DFT results

formula & case & theory & remark & local s spin magnetization inside the PAW sphere [electrons] & p component of the local spin magnetization in the PAW sphere [electrons] & d contribution to the atomic spin moment inside the PAW sphere [electrons] \\
\hline
amorphous InGaZnO4 & In atom (neighbours O at 2.10, 2.10, 2.12, 2.22 and 2.33 Å; nearest metal Zn at 2.95 Å; 2.51 Å from the defect) at an O vacancy (charge +1; the missing O was bonded to 1 In and 3 Ga; nearest metals Ga at 2.0 Å, Ga at 2.3 Å, Ga at 2.4 Å, In at 2.5 Å and Ga at 3.7 Å) & LAK on r²SCAN geometries & a learned potential made the glass; it may ionize in a larger cell; this form is never the stable one in HSE06 & 0.003 & 0.000 & 0.001 \\